Calculated properties

Calculations on the etch step (*O)2SiF2 + CF4(g) → (*O)SiF3 + *OCF3 (CF4 breaking the Si-O back bond) on α-quartz SiO2(0001) with 9.7 geminal silanols per nm² (1.44 nm² cell) with r²SCAN+rVV10 yield a HOMO level of the slab before the etch step (E_vac = 0) of -8.17 eV, an E_LUMO − E_vac of the slab before reaction of -1.95 eV and an out-of-plane dipole change per cell at the transition state (relative to the surface before reaction, positive outwards) of 0.41 e Å. Calculations on the etch step (*Si)SiH2F + HF(g) + H2O(g) → *SiH + H2O(g) + SiH2F2(g) (HF breaking the last Si-Si back bond, with H2O as the proton's relay) on (111)-oriented silicon in which every top surface atom carries one H atom (lateral cell size: 1.15 nm²) with r²SCAN+rVV10 (remark: its k-points omit Γ, so the gap may be too wide) yield a HOMO level of the slab before the etch step (E_vac = 0) of -5.18 eV, an E_LUMO − E_vac of the slab before reaction of -3.75 eV, a slab HOMO energy vs. vacuum after reaction, with any gas-phase product removed of -5.05 eV and an E_LUMO of the reacted slab (E_vac = 0, any gas product removed) of -3.62 eV.